Computed values

[r²SCAN+rVV10] HfSi5C6 [P3m1]: electron band mass = 1.05 mₑ
[revTPSS] CsRbPtI6 [F-43m], -2.4% biaxial strain in the (111) plane: electron band mass = 0.35 mₑ
[DFT (PBEsol)] ordered MgS₀.₅Te₀.₅ [Cm]: electron band mass = 0.22 mₑ
[rev-vdW-DF2] ordered WSe₀.₇₅Te₁.₂₅ [P3m1], +0.8% biaxial strain parallel to (0001) (remark: doubtful): electron band mass = 0.54 mₑ
[DFT (PBEsol)] HfSiO₄ [P-3m1], at a pressure of 2 GPa: electron band mass = 0.96 mₑ
[DFT (PBE)] Na2TaNbN4 [C2/m] (remark: doubtful): electron band mass = 0.59 mₑ
[DFT (PBEsol)] BaPbZr₂O₆ (barium lead zirconium oxide) [Amm2], at a pressure of 12 GPa: electron band mass = 0.58 mₑ
[rSCAN] SrSn₃Te₄ (strontium tin telluride) [Pm-3m]: electron band mass = 0.13 mₑ